A Zn atom (neighbours O at 1.87 and 1.91 Å; nearest metal In at 2.91 Å; 1.84 Å from the defect) at an O vacancy holding one H (charge 0; as H on metal; the missing O was bonded to 1 In and 2 Zn; nearest metals Zn at 1.8 Å, In at 1.9 Å, Zn at 2.1 Å, Zn at 2.5 Å and Zn at 3.2 Å) in a-InGaZnO4 (low density, 5.24 g/cc) was studied in LAK on r2SCAN geometries (remark: a learned potential made the glass; this form is never the stable one in HSE06), where its site-projected s spin magnetisation (PAW sphere) equals 0.046 electrons, its np↑ − np↓ within the atomic PAW sphere equals 0.049 electrons and its d contribution to the atomic spin moment inside the PAW sphere equals 0.008 electrons.